Calculated properties

| crystal | system | functional | remark | net Ni growth per cycle at 100 °C [atoms/nm²] |
|---|---|---|---|---|
| thermal ALD of Ni on Ni(111) using sequential pulses of Ni(acac)2, O2 and H2 | doses: 10 Pa for 2 s then 100 Pa for 10 s then 100 Pa for 10 s, with 5 s purges, acac: acetylacetonate | a mean-field microkinetic model on optB88-vdW//rev-vdW-DF2 (worse than guessing on published processes) | this model missed its lab check; the model has no sink for the precursor's carbon, so any that stays limits growth; self-limited growth, with solid C favoured | 0.89 |